First-principles data

AlIn$_3$Ti$_4$ [P4/mmm], (1 0 0)-oriented surface, outermost layer In$_2$Al (out of In$_3$Al), subsurface 4 Ti by r²SCAN -> work function 4.2 eV